Formula & System & Theory & Bader charge of the reacting W atom at the transition state [e] & Bader charge of the reacting H atom at the transition state [e] \\
\hline
W(110) with a 0.5 ML p(2×1) O overlayer in threefold hollow sites & reaction H2O → OH* + H* (dissociative adsorption), 1.13 nm² supercell & r2SCAN+rVV10 & 0.39 & 0.65 \\